DFT results

compound  space group  system  functional  result
NiZnC4N4  P42/mcm  at 6 GPa  HSE06 hybrid DFT  calculated minimum direct band gap 4.942 eV
monoclinic Ca2HgO2Cl2  C2/m  -  r2SCAN meta-GGA  mean atomic volume 19.9 Å³ per atom